Computed values

When Ca3Au2AgAl3 (space group P-62m) is calculated with SG4 (remark: doubtful), the D(E) averaged from about 0.2 eV below to about 0.2 eV above EF is 0.595 states/eV per atom.
We ran r2SCAN meta-GGA on NiAuCu3In (space group P-6m2) and found that its ΔHf is 0.03 eV/atom.
When ZrPtS3Se (space group Pm) is calculated with HSE06 hybrid DFT, the computed E_gap is 1.40 eV.
When Cr5Ir (space group P4/mmm) is calculated with PET-OMat-S (machine-learned potential), the Voigt–Reuss–Hill shear modulus is 102.0 GPa, the Young's modulus (Voigt–Reuss–Hill average) is 264.0 GPa, the elastic tensor component C11 is 371.1 GPa, the elastic tensor component C12 is 106.1 GPa, the elastic tensor component C13 is 158.7 GPa and the elastic tensor component C33 is 329.9 GPa.
We ran LAK on Ni2AuSn (space group F-43m) (remark: doubtful: it includes the strain energy of another functional's geometry) and found that its ΔHf is 0.22 eV/atom.
We ran PET-MAD-S 1.6 (machine-learned potential) on Na2SnTe3 (space group Cmc21) and found that its incompressibility is 16 GPa.
When Sc3Ga2Al2N7 (space group R3m) is calculated with GGA-PBEsol, the electron band mass is 0.38 m0.
When W3Si2 (space group P4/mbm) (+2% biaxial strain in the (001) plane) is calculated with r2SCAN meta-GGA, the cell parameter a is 6.695 Å, the c lattice constant is 3.236 Å, the crystallographic density Dx is 13.92 g cm⁻³, the mean nearest-neighbour (NN) spacing is 2.552 Å, the distance from tungsten to the closest atom in its first coordination shell is 2.538 Å and the largest W–ligand distance in the first coordination shell is 2.609 Å.
We ran HSE06 hybrid DFT on chalcopyrite ZnSnP2 (space group I-42d) (+1% biaxial strain in the (001) plane) and found that its computed E_gap is 1.61 eV. Measurements on ZnSnP2 (chalcopyrite, I-42d) find a band gap of 1.45 eV (300 K, direct, undoped).
We ran r2SCAN+D3(BJ) on C2CdN2Se2 (space group P21/c) and found that its average volume per atom is 20.1 Å³/atom.
We ran PBEsol+SOC on MnIr2Al4 (space group R-3m) and found that its total magnetic moment per atom is 0.44 Bohr magnetons per atom.
When NaC9H7O7 (space group P-1) (-1% uniaxial strain along [001]) is calculated with HSE06 hybrid DFT, the computed E_gap is 4.37 eV.